Computed values

We ran HSE06 on a random mixed crystal of BaCo0.75Mg0.25F4 [Cc] and found that its calculated band gap E_g is 5.1 eV.